RbLiZnO2 (space group C2/m) was studied in DFT (PBEsol), where its CBM effective mass equals 0.33 m_e.
Within r2SCAN+rVV10, PdPtGe2S4Se2 (space group Cm) is found to have a CBM effective mass of 0.47 m_e.
Al1 O6 Pb1 Sr1 Ta1 (space group F-43m) was studied in r2SCAN meta-GGA, where its CBM effective mass equals 0.47 m_e.
Ga1 Ni1 Ta1 (space group F-43m) was studied in DFT (PBEsol) (remark: doubtful: the gap is so narrow that the bands may be inverted), where its CBM effective mass equals 0.25 m_e.
O9 Si4 Sn1 (space group C2) was studied in HSE06 hybrid DFT (remark: doubtful), where its CBM effective mass equals 1.40 m_e.
Within DFT-LDA, KCs2F3 (space group I4/mmm) (remark: doubtful: it relaxed to a cell whose proportions differ from the given one's by over 8%) is found to have a CBM effective mass of 0.58 m_e.
Cl3 P1 Sr3 (space group Pm-3m) was studied in BEEF-vdW, where its CBM effective mass equals 0.48 m_e.
In1 P1 S2 Se2 (space group P1) was studied in r2SCAN meta-GGA (remark: doubtful: two programs disagree under PBEsol), where its CBM effective mass equals 1.05 m_e.
Within TASK, Sn1 Te4 Y2 (space group C2/m) (remark: doubtful) is found to have a CBM effective mass of 0.31 m_e.
CaMgGe (space group F-43m) was studied in PBEsol+D3(BJ), where its CBM effective mass equals 0.34 m_e.
Hg2 In1 Rb1 Se4 (space group I222) was studied in vdW-DF3-opt2, where its CBM effective mass equals 0.25 m_e.
Within HSE06 hybrid DFT, O6 Pb2 Sn1 (space group C2/m) is found to have a CBM effective mass of 0.22 m_e.
Within rev-vdW-DF2, As1 Sb1 Sr2 Zn1 (space group P21/m) is found to have a CBM effective mass of 0.45 m_e.
ordered Na0.5Li0.5ZnI3 (space group Cm) was studied in r2SCAN meta-GGA, where its CBM effective mass equals 0.36 m_e.
Al2 Ga2 Ge1 Sb2 Te1 (space group C2) was studied in DFT-LDA, where its CBM effective mass equals 0.14 m_e.
Cd1 O1 S1 Zn1 (space group Cc) was studied in SG4, where its CBM effective mass equals 0.09 m_e.